crystal; symmetry; case; functional; theoretical band gap [eV]
Fe2Co2Ni3Au5; Cm; -; HSE06; 0.00
Cd4Ac4As3PO4; I4mm; -; DD-r2SCANH; 1.93
Al3GaN3Sb; P3m1; two-dimensional crystal, 1 monolayer; HISS+SOC; 0.00
NiGe(001); P4/nmm; film 14.4 angstroms in thickness; HSEsol+SOC; 0.00
Fe4Ir; -; (110) film, about 9 Å thick ({310} on the underlying cubic axes); HSE06; 0.00
GaFeCsF6(11-20); P312; film 5.4 angstroms in thickness; HSE06; 3.69
Ru4TiGe3(100); I4/mmm; film 8.5 angstroms in thickness; HSE06; 0.00
Ni2InSn2; -; (100) film, about 9 Å thick ({100} on the underlying tetragonal axes), with Sb for the outermost Sn; HISS+SOC; 0.00